Calculated properties

With r2SCAN+U+rVV10, we obtain for NiCoCl4 (P2/m) a calculated band gap of 3.10 eV.